Simulation summary

* a polycrystalline MnP-type NiSi interconnect line with a 1 nm nonconducting liner, trench twice as deep as wide, 295 K, diffuse walls, grain length three times the conductor's width: PBEsol + a Boltzmann-Landauer line model (remark: not checked against measurements; some of the line model's inputs missed their lab checks; the grain boundaries' resistance may not be converged; the grain boundaries' resistance may depend on the cell) line resistance (12 nm trench width) 1060 Ω/μm
* polycrystalline C11b MoSi2 interconnect line with a 1 nm nonconducting liner, trench twice as deep as wide, 295 K, diffuse walls, grain length three times the conductor's width: PBEsol + a Boltzmann-Landauer line model (remark: not checked against measurements; some of the line model's inputs missed their lab checks; the grain boundaries' resistance may depend on the cell; the grain boundaries' resistance may not be converged) line resistance (12 nm trench width) 5940 Ω/μm
* polycrystalline face-centred cubic Cu wire with a 1-nm nonconductive liner, trench twice as deep as wide, 295 K, diffuse walls, grain length three times the conductor's width: r²SCAN + a Boltzmann-Landauer line model (remark: not checked against measurements; some of the line model's inputs missed their lab checks; the grain boundaries' resistance may not be converged; the grain boundaries' resistance may depend on the cell) line resistance (12 nm trench width) 296 Ω/μm
* polycrystalline L12 Al3Sc interconnect line with a 1 nm nonconducting liner, trench twice as deep as wide, 295 K, diffuse walls, grains as long as the conductor is wide: r²SCAN + a Boltzmann-Landauer line model (remark: not checked against measurements; some of the line model's inputs missed their lab checks; the grain boundaries' resistance may depend on the cell) line resistance (8 nm trench width) 5740 Ω/μm, line resistance (10 nm trench width) 2670 Ω/μm, line resistance (15 nm trench width) 727 Ω/μm, line resistance (20 nm trench width) 307 Ω/μm, line resistance (50 nm trench width) 24.9 Ω/μm, line resistance (12 nm trench width) 1470 Ω/μm